Computed values

Calculations on SiS2 (P21/c) with DFT-LDA yield a bulk modulus of 22 GPa. With DFT (PBEsol), we obtain for AuLiC2 (P-6m2) a bulk modulus of 56 GPa.